First-principles data

harmonic transition-state theory on optB88-vdW//rev-vdW-DF2 predicts that the splitting of surface-bound SiHOC(CH3)(CHC(CH3)(O)) into surface-bound acac and SiH fragments on the CoSi2(111) slab terminated by silicon (acac: acetylacetonate) (remark: the same calculation in rev-vdW-DF2 missed its lab check on barriers; the barrier may be too low, as DFT didn't follow the whole path) has a log10 of the forward rate constant in s⁻¹ (200 °C) of 2.4, a log10 of the forward rate constant in s⁻¹ (300 °C) of 4.3, a log10 of the forward rate constant in s⁻¹ (400 °C) of 5.6 and a log10 of the backward rate constant in s⁻¹ (300 °C, per site at unit coverages) of 5.9. harmonic transition-state theory on optB88-vdW//rev-vdW-DF2 predicts that the reaction SiH3CH3* → SiH2CH3* + H* on Sc/Si-terminated ScSi(010) (axes c < a < b) (remark: the same calculation in rev-vdW-DF2 missed its lab check on barriers) has a log10 of the forward rate constant in s⁻¹ (200 °C) of 11.4, a log10 of the forward rate constant in s⁻¹ (300 °C) of 11.6, a log10 of the forward rate constant in s⁻¹ (400 °C) of 11.8 and a log10 of the reaction probability per collision from the gas (300 °C) of 0.0. harmonic transition-state theory on optB88-vdW//rev-vdW-DF2 predicts that the reaction hfac* → CHC(CF3)O* + CF3CO* on Rh(111) (hfac: hexafluoroacetylacetonate) (remark: the same calculation in rev-vdW-DF2 missed its lab check on barriers) has a log10 of the forward rate constant in s⁻¹ (200 °C) of 5.8, a log10 of the forward rate constant in s⁻¹ (300 °C) of 7.2, a log10 of the forward rate constant in s⁻¹ (400 °C) of 8.2 and a log10 of the backward rate constant in s⁻¹ (300 °C, per site at unit coverages) of 6.0. harmonic transition-state theory on optB88-vdW//rev-vdW-DF2 gives the reaction cyclo[CCHCHCHCH]* → cyclo[CCCHCHCH]* + H* on Ni/Si-terminated NiSi(111) precovered with 13.0 Si per nm² (1.16 nm² of surface per periodic cell) (remark: the same calculation in rev-vdW-DF2 missed its lab check on clean surfaces' barriers) a log10 of the forward rate constant in s⁻¹ (200 °C) of 2.2, a log10 of the forward rate constant in s⁻¹ (300 °C) of 4.1, a log10 of the forward rate constant in s⁻¹ (400 °C) of 5.5 and a log10 of the backward rate constant in s⁻¹ (300 °C, per site at unit coverages) of -1.1. harmonic transition-state theory on rev-vdW-DF2 gives the reaction Sc(Me-amd)Cp2* + H* → Sc(Me-amd)(Cp)* + CpH* on Al/Sc-terminated Al3Sc(111) (Me-amd: N,N'-dimethylacetamidinate) (remark: this method missed its lab check on barriers; the path may rise further; only an estimate, as no saddle converged) a log10 of the forward rate constant in s⁻¹ (200 °C, per site at unit coverages) of -1.2, a log10 of the forward rate constant in s⁻¹ (300 °C, per site at unit coverages) of 1.4, a log10 of the forward rate constant in s⁻¹ (400 °C, per site at unit coverages) of 3.2 and a log10 of the backward rate constant in s⁻¹ (300 °C, per site at unit coverages) of 0.4. harmonic transition-state theory on r²SCAN+rVV10//rev-vdW-DF2 predicts that CH3CC* + O* -> CH2CC* + OH* on Ru (0001) (remark: the same calculation in rev-vdW-DF2 missed its lab check on barriers) has a log10 of the forward rate constant in s⁻¹ (200 °C, per site at unit coverages) of -3.6, a log10 of the forward rate constant in s⁻¹ (300 °C, per site at unit coverages) of -0.8, a log10 of the forward rate constant in s⁻¹ (400 °C, per site at unit coverages) of 1.1 and a log10 of the backward rate constant in s⁻¹ (300 °C, per site at unit coverages) of 6.4. harmonic transition-state theory on r²SCAN+rVV10//rev-vdW-DF2 predicts that the reaction Ni(dmap)* + H* → Ni* + Hdmap* on Si-terminated NiSi2(111) (Hdmap: 1-dimethylamino-2-propanol, dmap: 1-dimethylamino-2-propoxide) (remark: the same calculation in rev-vdW-DF2 missed its lab check on barriers; the saddle is only one stage's, and another may be higher; DFT didn't follow the whole path) has a log10 of the forward rate constant in s⁻¹ (200 °C, per site at unit coverages) of -10.2, a log10 of the forward rate constant in s⁻¹ (300 °C, per site at unit coverages) of -5.8, a log10 of the forward rate constant in s⁻¹ (400 °C, per site at unit coverages) of -2.7 and a log10 of the backward rate constant in s⁻¹ (300 °C, per site at unit coverages) of 6.7. harmonic transition-state theory on optB88-vdW//rev-vdW-DF2 predicts that the reaction SiN(CH3)2* + H* → HN(CH3)2* + Si* on Si-terminated NbSi2(10-12) (remark: the same calculation in rev-vdW-DF2 missed its lab check on barriers; the saddle is only one stage's, and another may be higher; DFT didn't follow the whole path) has a log10 of the forward rate constant in s⁻¹ (200 °C, per site at unit coverages) of -2.4, a log10 of the forward rate constant in s⁻¹ (300 °C, per site at unit coverages) of 0.2, a log10 of the forward rate constant in s⁻¹ (400 °C, per site at unit coverages) of 2.0 and a log10 of the backward rate constant in s⁻¹ (300 °C, per site at unit coverages) of 5.6. harmonic transition-state theory on RPBE//rev-vdW-DF2 gives Al(N(CH3)2)3* → Al(N(CH3)2)2* + N(CH3)2* on the Al/Rh-terminated RhAl(110) surface a log10 of the forward rate constant in s⁻¹ (200 °C) of 8.5, a log10 of the forward rate constant in s⁻¹ (300 °C) of 9.3, a log10 of the forward rate constant in s⁻¹ (400 °C) of 9.9, a log10 of the backward rate constant in s⁻¹ (300 °C, per site at unit coverages) of 10.3 and a log10 of the reaction probability per collision from the gas (300 °C) of -2.8. harmonic transition-state theory on optB88-vdW//rev-vdW-DF2 predicts that the reaction Mo(NH)(CO)3* → Mo(NH)(CO)2* + CO* on Mo/N-terminated β-Mo2N(001) (remark: the same calculation in rev-vdW-DF2 missed its lab check on barriers; only an estimate, as no saddle converged) has a log10 of the forward rate constant in s⁻¹ (200 °C) of 9.1, a log10 of the forward rate constant in s⁻¹ (300 °C) of 9.8, a log10 of the forward rate constant in s⁻¹ (400 °C) of 10.2 and a log10 of the backward rate constant in s⁻¹ (300 °C, per site at unit coverages) of 8.9. harmonic transition-state theory on optB88-vdW//rev-vdW-DF2 predicts that the Cl dissociation step SiCl3N(C(CH3)(NCH(CH3)2))(CH(CH3)2)(ad) → SiCl2N(C(CH3)(NCH(CH3)2))(CH(CH3)2)(ad) + Cl(ad) on the Co/Si-terminated CoSi(100) slab (remark: the same calculation in rev-vdW-DF2 missed its lab check on barriers; a lower, chelated state may have been missed) has a log10 of the forward rate constant in s⁻¹ (200 °C) of 7.3, a log10 of the forward rate constant in s⁻¹ (300 °C) of 8.3 and a log10 of the forward rate constant in s⁻¹ (400 °C) of 9.0. harmonic transition-state theory on RPBE//rev-vdW-DF2 predicts that WF2* + H* -> WF* + HF* on W (110) (remark: only an estimate, as no saddle converged) has a log10 of the forward rate constant in s⁻¹ (200 °C, per site at unit coverages) of -4.1, a log10 of the forward rate constant in s⁻¹ (300 °C, per site at unit coverages) of -0.9, a log10 of the forward rate constant in s⁻¹ (400 °C, per site at unit coverages) of 1.3 and a log10 of the backward rate constant in s⁻¹ (300 °C, per site at unit coverages) of 10.7. harmonic transition-state theory on optB88-vdW//rev-vdW-DF2 predicts that CHC(O)CHO* + O* -> CHC(O)CO* + OH* on Cu (111) (remark: the same calculation in rev-vdW-DF2 missed its lab check on barriers) has a log10 of the forward rate constant in s⁻¹ (200 °C, per site at unit coverages) of 5.1, a log10 of the forward rate constant in s⁻¹ (300 °C, per site at unit coverages) of 6.5, a log10 of the forward rate constant in s⁻¹ (400 °C, per site at unit coverages) of 7.5 and a log10 of the backward rate constant in s⁻¹ (300 °C, per site at unit coverages) of 6.1. harmonic transition-state theory on rev-vdW-DF2 gives the loss of one F atom from adsorbed BF3 to the Ir(211) surface, leaving BF2* and F* (remark: this method missed its lab check on barriers) a log10 of the forward rate constant in s⁻¹ (200 °C) of 8.2, a log10 of the forward rate constant in s⁻¹ (300 °C) of 8.8, a log10 of the forward rate constant in s⁻¹ (400 °C) of 9.2, a log10 of the backward rate constant in s⁻¹ (300 °C, per site at unit coverages) of 9.8 and a log10 of the reaction probability per collision from the gas (300 °C) of -4.0. harmonic transition-state theory on rev-vdW-DF2 gives the elementary step MoO2Br* + * → MoO2* + Br* on tetragonal MoSi2(112) with Si termination (remark: this method missed its lab check on barriers; the surface itself rearranges) a log10 of the forward rate constant in s⁻¹ (200 °C) of 10.4, a log10 of the forward rate constant in s⁻¹ (300 °C) of 10.7 and a log10 of the forward rate constant in s⁻¹ (400 °C) of 11.0. harmonic transition-state theory on optB88-vdW//rev-vdW-DF2 gives the reaction Mo((CH3)3CN)* + O* → Mo(CH3C(CH2)(CH3)N)* + OH* on Mo(110) (remark: the same calculation in rev-vdW-DF2 missed its lab check on barriers; a bond is so stretched that an adsorbate may be little more than its pieces; a ligand is bound by another atom than usual; the barrier may be far too high, as the path may not begin at the reactant's lowest pose) a log10 of the forward rate constant in s⁻¹ (200 °C, per site at unit coverages) of -7.1, a log10 of the forward rate constant in s⁻¹ (300 °C, per site at unit coverages) of -3.7 and a log10 of the forward rate constant in s⁻¹ (400 °C, per site at unit coverages) of -1.3. harmonic transition-state theory on rev-vdW-DF2 predicts that the reaction IrCl* + H* → Ir* + HCl* on Al/Ir-terminated IrAl(110) (remark: this method missed its lab check on barriers) has a log10 of the forward rate constant in s⁻¹ (200 °C, per site at unit coverages) of -8.3, a log10 of the forward rate constant in s⁻¹ (300 °C, per site at unit coverages) of -4.5, a log10 of the forward rate constant in s⁻¹ (400 °C, per site at unit coverages) of -1.8 and a log10 of the backward rate constant in s⁻¹ (300 °C, per site at unit coverages) of 11.7. harmonic transition-state theory on r²SCAN+rVV10//rev-vdW-DF2 predicts that the reaction Ru(acac)2(CO)* → Ru(acac)2* + CO* on Ru/Si-terminated CsCl-type RuSi(110) (acac: acetylacetonate) (remark: the same calculation in rev-vdW-DF2 missed its lab check on barriers) has a log10 of the forward rate constant in s⁻¹ (200 °C) of 1.0, a log10 of the forward rate constant in s⁻¹ (300 °C) of 3.2, a log10 of the forward rate constant in s⁻¹ (400 °C) of 4.8 and a log10 of the backward rate constant in s⁻¹ (300 °C, per site at unit coverages) of 0.5. harmonic transition-state theory on rev-vdW-DF2 gives the reaction of Co(tmeda)Cl2* with Al(C2H5)2* to form Co(tmeda)Cl* and Al(C2H5)2Cl* on Al/Co-terminated CoAl(110) (tmeda: tetramethylethylenediamine) (remark: this method missed its lab check on barriers; only an estimate, as no saddle converged) a log10 of the forward rate constant in s⁻¹ (200 °C, per site at unit coverages) of 7.8, a log10 of the forward rate constant in s⁻¹ (300 °C, per site at unit coverages) of 8.5, a log10 of the forward rate constant in s⁻¹ (400 °C, per site at unit coverages) of 9.0 and a log10 of the backward rate constant in s⁻¹ (300 °C, per site at unit coverages) of 2.7. harmonic transition-state theory on rev-vdW-DF2 gives the reaction Ti(N(CH3)2)3(Cp)* → Ti(cyclo[CCHCHCHCH])(N(CH3)2)3* + H* on N/Ti-terminated TiN(100) (remark: this method missed its lab check on barriers) a log10 of the forward rate constant in s⁻¹ (200 °C) of 4.5, a log10 of the forward rate constant in s⁻¹ (300 °C) of 5.7, a log10 of the forward rate constant in s⁻¹ (400 °C) of 6.5, a log10 of the backward rate constant in s⁻¹ (300 °C, per site at unit coverages) of -0.3 and a log10 of the reaction probability per collision from the gas (300 °C) of -6.4. harmonic transition-state theory on rev-vdW-DF2 gives dissociation of adsorbed SiClI3 into SiClI2* and I* on Si-terminated TaSi2(10-12) (remark: this method missed its lab check on barriers) a log10 of the forward rate constant in s⁻¹ (200 °C) of 11.3, a log10 of the forward rate constant in s⁻¹ (300 °C) of 11.5, a log10 of the forward rate constant in s⁻¹ (400 °C) of 11.7 and a log10 of the reaction probability per collision from the gas (300 °C) of -0.2. harmonic transition-state theory on RPBE//rev-vdW-DF2 gives dissociation of adsorbed CNH2 into CNH* and H* on Al-terminated RuAl(100) a log10 of the forward rate constant in s⁻¹ (200 °C) of 4.7, a log10 of the forward rate constant in s⁻¹ (300 °C) of 6.2, a log10 of the forward rate constant in s⁻¹ (400 °C) of 7.2 and a log10 of the backward rate constant in s⁻¹ (300 °C, per site at unit coverages) of 1.3. harmonic transition-state theory on RPBE//rev-vdW-DF2 predicts that the elementary step cyclo[C(CH3)(SiH2)CHCHCHCH]* → cyclo[C(CH3)(SiH)CHCHCHCH]* + H* over Si-terminated PtSi(011) (lattice parameters b < a < c) (remark: the saddle has no imaginary mode on a rigid slab) has a log10 of the forward rate constant in s⁻¹ (200 °C) of 5.4, a log10 of the forward rate constant in s⁻¹ (300 °C) of 6.7, a log10 of the forward rate constant in s⁻¹ (400 °C) of 7.5 and a log10 of the backward rate constant in s⁻¹ (300 °C, per site at unit coverages) of 5.1. harmonic transition-state theory on r²SCAN+rVV10//rev-vdW-DF2 gives the loss of one H atom from adsorbed CH3C(CH)N to the Co(0001) surface, leaving CH3C(C)N* and H* (remark: the same calculation in rev-vdW-DF2 missed its lab check on barriers) a log10 of the forward rate constant in s⁻¹ (200 °C) of 4.5, a log10 of the forward rate constant in s⁻¹ (300 °C) of 6.0, a log10 of the forward rate constant in s⁻¹ (400 °C) of 7.1 and a log10 of the backward rate constant in s⁻¹ (300 °C, per site at unit coverages) of 8.0. harmonic transition-state theory on optB88-vdW//rev-vdW-DF2 predicts that the reaction Rh(CH3NC(CH2)NCH3)* → Rh* + CH3NC(CH2)NCH3* on Si-terminated MnP-type RhSi(011) (axes b < a < c) (remark: the same calculation in rev-vdW-DF2 missed its lab check on barriers; no saddle was found on the path) has a log10 of the forward rate constant in s⁻¹ (200 °C) of 2.7, a log10 of the forward rate constant in s⁻¹ (300 °C) of 4.8, a log10 of the forward rate constant in s⁻¹ (400 °C) of 6.3 and a log10 of the backward rate constant in s⁻¹ (300 °C, per site at unit coverages) of 10.4. harmonic transition-state theory on RPBE//rev-vdW-DF2 gives AlClF2_ad → AlClF_ad + F_ad on Al-terminated γ-TiAl (110) a log10 of the forward rate constant in s⁻¹ (200 °C) of 6.4, a log10 of the forward rate constant in s⁻¹ (300 °C) of 7.6, a log10 of the forward rate constant in s⁻¹ (400 °C) of 8.4, a log10 of the backward rate constant in s⁻¹ (300 °C, per site at unit coverages) of 11.2 and a log10 of the reaction probability per collision from the gas (300 °C) of 0.0. harmonic transition-state theory on rev-vdW-DF2 predicts that the reaction H2O* + I* → HI* + OH* on Al/Ni-terminated NiAl(110) (remark: this method missed its lab check on barriers) has a log10 of the forward rate constant in s⁻¹ (200 °C, per site at unit coverages) of 0.8, a log10 of the forward rate constant in s⁻¹ (300 °C, per site at unit coverages) of 2.7, a log10 of the forward rate constant in s⁻¹ (400 °C, per site at unit coverages) of 4.1 and a log10 of the backward rate constant in s⁻¹ (300 °C, per site at unit coverages) of 10.0. harmonic transition-state theory on RPBE//rev-vdW-DF2 predicts that the reaction CN* → C* + N* on Si-terminated C54-TiSi2(111) (remark: the surface itself rearranges) has a log10 of the forward rate constant in s⁻¹ (200 °C) of 2.4, a log10 of the forward rate constant in s⁻¹ (300 °C) of 4.3, a log10 of the forward rate constant in s⁻¹ (400 °C) of 5.7 and a log10 of the backward rate constant in s⁻¹ (300 °C, per site at unit coverages) of -5.5. harmonic transition-state theory on rev-vdW-DF2 gives the reaction SiH3OC(CH3)(CHC(CH3)(O))* → SiH2OC(CH3)(CHC(CH3)(O))* + H* on Ni(111) (remark: this method missed its lab check on barriers; a lower, chelated state may have been missed; it probably has a faster way to split; no saddle was found on the path; further bonds break past the saddle) a log10 of the forward rate constant in s⁻¹ (200 °C) of 13.0, a log10 of the forward rate constant in s⁻¹ (300 °C) of 13.1 and a log10 of the forward rate constant in s⁻¹ (400 °C) of 13.1. harmonic transition-state theory on optB88-vdW//rev-vdW-DF2 gives the reaction H2* → 2 H* on Si-terminated tetragonal WSi2(112) (remark: the same calculation in rev-vdW-DF2 missed its lab check on barriers) a log10 of the forward rate constant in s⁻¹ (200 °C) of 2.7, a log10 of the forward rate constant in s⁻¹ (300 °C) of 3.8, a log10 of the forward rate constant in s⁻¹ (400 °C) of 4.6, a log10 of the backward rate constant in s⁻¹ (300 °C, per site at unit coverages) of -2.0 and a log10 of the reaction probability per collision from the gas (300 °C) of -7.3.